We ran PET-OMat-S (machine-learned potential) on Br2Cl2K2Zn in #139 and found that its ΔEf is -1.61 eV/atom. When LaCdIn2Al4 in P4/mmm (+3% uniaxial strain along [110]) is calculated with WC, the electronic DOS in a window of about ±0.2 eV centered on the Fermi energy is 0.384 states/eV per atom. When AuI4Li3 in #38 is calculated with r2SCAN, the atomic volume is 33.0 Å^3/atom. When AgAl4CuPt2 in #47 is calculated with r2SCAN, the electronic DOS in a window of about ±0.2 eV centered on the Fermi energy is 0.238 states/eV per atom.